Simulation summary

amorphous gallium-zinc oxide (1:1 Ga:Zn), O atom (bonded to 2 Ga and 1 Zn; 2.45 Å from the defect) at an O vacancy holding one H (charge +1; as H on metal; the missing O was bonded to 2 Ga and 1 Zn; nearest metals Ga at 1.8 Å, Ga at 1.9 Å, Zn at 2.6 Å, Zn at 2.9 Å and Ga at 3.3 Å); r2SCAN meta-GGA (remark: not checked against measurements; a learned potential made the glass; without the cell's charged background, about 0.2 eV higher per unit of positive charge; with the core hole its sign may differ); initial-state ΔBE(O 1s) vs. the O mean in the defect-free film 0.35 eV; change in the atom's initial-state O 1s binding energy on introducing the defect 0.18 eV
amorphous In-Ga-Zn oxide (In:Ga:Zn = 2:3:1), O atom (bonded to 1 In and 2 Ga; 2.98 Å from the defect) at interstitial H (charge +1; as a hydroxyl; nearest metals Ga at 2.6 Å, Zn at 2.6 Å, In at 2.7 Å, In at 2.7 Å and In at 2.7 Å); r2SCAN meta-GGA (remark: not checked against measurements; a learned potential made the glass; the structure isn't a minimum in HSE06; includes a lasting rearrangement of the glass; without the cell's charged background, about 0.2 eV higher per unit of positive charge; with the core hole its sign may differ); initial-state ΔBE(O 1s) vs. the O mean in the defect-free film 0.50 eV; change in the atom's initial-state O 1s binding energy on introducing the defect -0.07 eV
amorphous indium-gallium oxide (1:5 In:Ga), O atom (bonded to 3 Ga; 3.70 Å from the defect) at an O vacancy with one H 2.9 Å away (charge -1; as H on metal; the missing O was bonded to 4 Ga; the metals nearest to the vacant site are Ga at 1.4 Å, Ga at 1.5 Å, Ga at 2.4 Å, Ga at 3.5 Å and Ga at 3.8 Å); r2SCAN meta-GGA (remark: not checked against measurements; a learned potential made the glass; metals trap two of the electrons, and in HSE06 such forms are almost never as stable as charge +1; without the cell's charged background, about 0.2 eV higher per unit of positive charge; with the core hole its sign may differ); initial-state ΔBE(O 1s) vs. the O mean in the defect-free film -0.38 eV; change in the atom's initial-state O 1s binding energy on introducing the defect -0.71 eV
amorphous indium-zinc oxide (1:2 In:Zn), O atom (bonded to 3 In and 1 Zn; to 2 In and 1 Zn without the defect; 2.41 Å from the defect) at an O vacancy holding two H (charge +2; as one H on metal and a hydroxyl; the missing O was bonded to 2 In and 1 Zn; nearest metals Zn at 1.9 Å, In at 2.0 Å, In at 2.0 Å, In at 3.2 Å and Zn at 3.9 Å); r2SCAN meta-GGA (remark: not checked against measurements; a learned potential made the glass; without the cell's charged background, about 0.2 eV higher per unit of positive charge; with the core hole its sign may differ); initial-state ΔBE(O 1s) vs. the O mean in the defect-free film 0.65 eV; change in the atom's initial-state O 1s binding energy on introducing the defect 0.80 eV
amorphous indium-gallium oxide (2:1 In:Ga), O atom (bonded to 3 In and 1 Ga; 2.66 Å from the defect) at interstitial H (charge -1; as H on metal; nearest metals Ga at 1.6 Å, In at 2.5 Å, In at 2.8 Å, In at 3.0 Å and Ga at 3.2 Å); r2SCAN meta-GGA (remark: not checked against measurements; a learned potential made the glass; usually not the lowest form at this charge; without the cell's charged background, about 0.2 eV higher per unit of positive charge; with the core hole its sign may differ); initial-state ΔBE(O 1s) vs. the O mean in the defect-free film -0.09 eV; change in the atom's initial-state O 1s binding energy on introducing the defect -0.05 eV
a-InGaZnO₄ (cooling rate 270 K/ps), O atom (bonded to 3 Ga; 3.20 Å from the defect) at interstitial H (charge +1; as a hydroxyl; nearest metals Zn at 2.3 Å, Zn at 2.6 Å, In at 2.7 Å, Ga at 2.7 Å and Zn at 2.7 Å); r2SCAN meta-GGA (remark: not checked against measurements; a learned potential made the glass; without the cell's charged background, about 0.2 eV higher per unit of positive charge; with the core hole its sign may differ); initial-state ΔBE(O 1s) vs. the O mean in the defect-free film 0.39 eV; change in the atom's initial-state O 1s binding energy on introducing the defect 0.30 eV
amorphous gallium-zinc oxide (5:1 Ga:Zn), O atom (bonded to 2 Ga and 1 Zn; 3.93 Å from the defect) at an O vacancy (charge 0; the missing O was bonded to 3 Ga; nearest metals Ga at 1.6 Å, Ga at 1.6 Å, Ga at 2.9 Å, Zn at 3.7 Å and Ga at 3.7 Å); r2SCAN meta-GGA (remark: not checked against measurements; a learned potential made the glass; with the core hole its sign may differ); initial-state ΔBE(O 1s) vs. the O mean in the defect-free film -0.24 eV; change in the atom's initial-state O 1s binding energy on introducing the defect 0.05 eV
amorphous InGaZnO_x (In/Ga/Zn molar ratio 1/4/1), O atom (bonded to 1 In, 1 Ga and 1 Zn; 3.18 Å from the defect) at an O vacancy (charge 0; the missing O was bonded to 1 In, 1 Ga and 1 Zn; nearest metals Ga at 1.5 Å, In at 1.6 Å, Zn at 2.2 Å, Ga at 3.3 Å and Ga at 3.6 Å); r2SCAN meta-GGA (remark: not checked against measurements; a learned potential made the glass; with the core hole its sign may differ); initial-state ΔBE(O 1s) vs. the O mean in the defect-free film -0.04 eV; change in the atom's initial-state O 1s binding energy on introducing the defect 0.11 eV
amorphous indium-gallium oxide (1:2 In:Ga), O atom (bonded to 1 In and 3 Ga; 2.72 Å from the defect) at an O vacancy holding two H (charge +2; as one H on metal and a hydroxyl; the missing O was bonded to 3 Ga; nearest metals Ga at 1.8 Å, Ga at 2.3 Å, Ga at 2.7 Å, Ga at 3.0 Å and Ga at 3.0 Å); r2SCAN meta-GGA (remark: not checked against measurements; a learned potential made the glass; without the cell's charged background, about 0.2 eV higher per unit of positive charge; with the core hole its sign may differ); initial-state ΔBE(O 1s) vs. the O mean in the defect-free film 0.79 eV; change in the atom's initial-state O 1s binding energy on introducing the defect 0.03 eV
amorphous InGaZnO_x (In/Ga/Zn molar ratio 2/1/3), O atom (neighbours In at 2.05 Å (which has 5 O), In at 2.09 Å (6 O), In at 2.11 Å (6 O); 2.95 Å from the defect) at interstitial H (charge -1; as H on metal; nearest metals Zn at 1.7 Å, In at 1.9 Å, Zn at 2.9 Å, Zn at 3.4 Å and Ga at 3.5 Å); r2SCAN meta-GGA (remark: not checked against measurements; a learned potential made the glass; usually not the lowest form at this charge; includes a lasting rearrangement of the glass; without the cell's charged background, about 0.2 eV higher per unit of positive charge; with the core hole its sign may differ); initial-state ΔBE(O 1s) vs. the O mean in the defect-free film -0.76 eV; change in the atom's initial-state O 1s binding energy on introducing the defect -0.66 eV